PBE predicts that Mg₃ZnSn₂Si₂N₈ (No. 5) has an average distance from Mg to its 4 nearest neighbors of 2.108 Å and an average distance from Zn to its 4 nearest neighbors of 2.075 Å. PBEsol predicts that Mg₃ZnSi₄N₈ (No. 1) has an average distance from Mg to its 4 nearest neighbors of 2.086 Å. PBEsol predicts that MgZnAl₈Hf₂N₁₂ (No. 8) has an average distance from Mg to its 4 nearest neighbors of 2.098 Å and an average distance from Zn to its 4 nearest neighbors of 2.080 Å.